Nb₅Cd (Cmmm) | BEEF-vdW | D(E) averaged from about 0.2 eV below to about 0.2 eV above E_F 0.979 states/eV per atom
VTiTaGe₃ (Imm2), under 15 GPa | vdW-DF-cx | D(E) averaged from about 0.2 eV below to about 0.2 eV above E_F 0.742 states/eV per atom
AsAl₃N₃Sb (Cm), with the lattice vectors of InAl₃N₃Sb | DFT (PBEsol) | D(E) averaged from about 0.2 eV below to about 0.2 eV above E_F 0.140 states/eV per atom
AuTaS₃ (Cmcm), under 16 GPa | DFT (r2SCAN) | D(E) averaged from about 0.2 eV below to about 0.2 eV above E_F 0.049 states/eV per atom
WGe₂ (I4/mmm) | DFT (r2SCAN) | D(E) averaged from about 0.2 eV below to about 0.2 eV above E_F 0.210 states/eV per atom | average Fermi velocity 4.675 10⁵ m/s | ΔE (vs. P6222 phase) -94.94 meV per atom
Ti₃S₃Se₂Te (P3m1) | rev-vdW-DF2+SOC | D(E) averaged from about 0.2 eV below to about 0.2 eV above E_F 0.706 states/eV per atom
Zr₂NbMo₃ (R3̄m) | mBEEF | D(E) averaged from about 0.2 eV below to about 0.2 eV above E_F 0.665 states/eV per atom
Y2PdMn3In4 (P-4m2) | HSE12 | D(E) averaged from about 0.2 eV below to about 0.2 eV above E_F 0.366 states/eV per atom | spin polarisation in the vicinity of the Fermi level -2.40 % | maximum spin magnetic moment on a single atom 4.609 μB